Computed values

Calculations on the neutral Se vacancy (next to 2 Cu, 1 Rh and 1 Se) in RhCu2Se4 (space group P2/m, monoclinic) (28-atom cell) with HSE06 hybrid DFT yield a density of states within about 0.4 eV of the Fermi level of 0.324 states/eV per atom.

With SOGGA, we obtain for the neutral vanadium vacancy (10-fold site) in WV2TiSi8 (space group P2, monoclinic) (36-atom cell) a density of states within about 0.4 eV of the Fermi level of 0.392 states/eV per atom.

Calculations on Mo9Nb3S6As2Se16 (space group Cm, monoclinic) (far pair) with HISS yield a density of states within about 0.4 eV of the Fermi level of 0.348 states/eV per atom.

With DFT-LDA, we obtain for Zn2Co2Ir2TiHf (space group P-4m2, tetragonal) (remark: doubtful: the average over energy may be far from the value at the Fermi level itself, and can even change the other way) a density of states within about 0.4 eV of the Fermi level of 0.392 states/eV per atom.

Calculations on AlY2Mg (space group P4/mmm, tetragonal) with DFT (PBEsol) yield a density of states within about 0.4 eV of the Fermi level of 0.733 states/eV per atom.

With HSE06 hybrid DFT, we obtain for a neutral Sc self-interstitial in ScY3Ca4Te8 (space group R-3m, rhombohedral) (32-atom cell) a density of states within about 0.4 eV of the Fermi level of 0.393 states/eV per atom.

With r2SCAN meta-GGA, we obtain for Re substituting for Ti (11-fold site) in Ti (space group P6/mmm) (1 in 36) a density of states within about 0.4 eV of the Fermi level of 1.087 states/eV per atom.

Calculations on Zn substituting for Ga in La2Ni2Ga (space group C2/c) (1 in 6) with HISS yield a density of states within about 0.4 eV of the Fermi level of 0.495 states/eV per atom.